Crystal  Symmetry  Case  Functional  Remark  Result  expt.
an extra La atom in amorphous SiOCN with 11% H  -  mean over cells' lowest sites  PBEsol on r²SCAN geometries  not checked against measurements; the glass is a bond-switching model  transition level above valence band (+3/+1) 0.69 eV  -
alpha-gallium oxide  R-3c  Cl_i defect  HSE06  a lower state may be missing; an unsure finite-size correction; the host's gap may be too narrow; this method missed its lab check  transition level above valence band (+5/+3) 1.33 eV; transition level below conduction band (+5/+3) 3.30 eV  -
Al adatom on a freestanding 2H-WS2 monolayer  -  -  rev-vdW-DF2  a shallow level, mostly set by the cell's size; depends on the cell's size; such values missed their lab check  transition level above valence band (+1/0) 1.38 eV; transition level below conduction band (+1/0) 0.48 eV; transition level relative to the vacuum level (+1/0) -4.55 eV  -
beta-silicon carbide  -  B_C–B_Si, in its lowest form at each charge  r²SCAN  not checked against measurements  transition level above valence band (0/-1) 1.08 eV; pressure coefficient of the transition level's height above the valence band (0/-1) -7 meV/GPa; pressure coefficient of the transition level's depth below the conduction band (0/-1) 4 meV/GPa  -
α-gallium nitride  -  V_N defect, net spin 1 μB at charge +2 and 0 μB at charge +1  HISS  one charge is never the lowest (negative U); this method missed its lab check  transition level above valence band (+2/+1) 0.87 eV; transition level below conduction band (+2/+1) 3.19 eV  -
cubic Y2O3  Ia-3  Ce on Y's site, on the 8a site with 6 O neighbours at a mean 2.28 Å  r²SCAN with HSE06 band edges  less sure for a partly filled d or f shell; the carriers may be the host's own; a charge may not be stable; the host's gap may be too narrow; not checked against measurements  transition level above valence band (0/-1) 5.33 eV; transition level below conduction band (0/-1) 0.32 eV  -
CdI2-type hafnium disulfide  -  Ta_Hf defect  DD-RSH-CAM  spin-orbit coupling matters here, and is left out; less sure for a partly filled d or f shell; a charge may not be stable; this method missed its lab check  transition level above valence band (+1/0) 1.59 eV; transition level below conduction band (+1/0) 0.46 eV; transition level above valence band (0/-1) 1.81 eV; transition level below conduction band (0/-1) 0.24 eV  -
monoclinic hafnium oxide  P21/c  Hg_Hf defect, net spin 1 μB at charge -1 and 0 μB at charge -2  HISS  this method missed its lab check  transition level above valence band (-1/-2) 1.84 eV; transition level below conduction band (-1/-2) 4.74 eV  -
Pt substitutional at the W site of freestanding single-layer 2H-WSe2  -  -  dielectric-dependent range-separated hybrid r²SCAN  such values missed their lab check  transition level above valence band (+1/0) 0.60 eV; transition level below conduction band (+1/0) 1.98 eV; transition level relative to the vacuum level (+1/0) -5.17 eV; transition level above valence band (0/-1) 1.64 eV; transition level below conduction band (0/-1) 0.93 eV; transition level relative to the vacuum level (0/-1) -4.12 eV  -
diamond cubic silicon  Fd-3m  Mn_Si defect  HSE06  less sure for a partly filled d or f shell; this method missed its lab check  transition level above valence band (+1/0) 0.15 eV; transition level below conduction band (+1/0) 0.99 eV; transition level above valence band (0/-1) 0.69 eV; transition level below conduction band (0/-1) 0.45 eV  Si (Fd-3m): defect level above the valence band 0.34 eV (for Mn, donor 0/+, substitutional), defect level below the conduction band 0.43 eV (for Mn, donor), defect level below the conduction band 0.43 eV (for Mn, acceptor, 0/-, substitutional)
freestanding 1T-PtSe2 monolayer with one Bi adatom  -  -  r²SCAN+rVV10 + spin-orbit coupling  such values missed their lab check  transition level above valence band (+1/0) 0.08 eV; transition level below conduction band (+1/0) 1.31 eV; transition level relative to the vacuum level (+1/0) -5.67 eV; transition level above valence band (0/-1) 0.94 eV; transition level below conduction band (0/-1) 0.46 eV; transition level relative to the vacuum level (0/-1) -4.81 eV  -
wurtzite aluminum nitride  -  N_Al defect, in its lowest form at each charge  r²SCAN  not checked against measurements  transition level above valence band (+2/+1) 0.59 eV; pressure coefficient of the transition level's height above the valence band (+2/+1) 22 meV/GPa; pressure coefficient of the transition level's depth below the conduction band (+2/+1) 20 meV/GPa  -
cassiterite (tin dioxide)  -  Y_Sn defect  HSE06  a lower state may be missing; a charge may not be stable; the carriers may be the host's own; the host's gap may be too narrow; not checked against measurements  transition level above valence band (+1/0) 0.08 eV; transition level below conduction band (+1/0) 2.78 eV  -
zinc-blende ZnSe  F-43m  interstitial As  r²SCAN with HSE06 band edges  a lower state may be missing; the guest may have taken a host atom's site; a charge may not be stable; an unsure finite-size correction; the host's gap may be too narrow  transition level above valence band (+3/+2) 0.30 eV; transition level below conduction band (+3/+2) 2.12 eV  -
B20 ruthenium monosilicide  -  Cl_Si defect  DD-RSH-CAM  an unsure finite-size correction; a level near a band edge may be too shallow; spin-orbit coupling matters here, and is left out; a less sure level; this method missed its lab check  transition level above valence band (+1/0) 0.28 eV; transition level below conduction band (+1/0) 0.19 eV  -
zinc-blende InP  F-43m  Ba on In's site  HSE06  not converged with the cell's size; a charge may not be stable; not checked against measurements  transition level above valence band (+1/0) 0.47 eV; transition level below conduction band (+1/0) 0.94 eV  -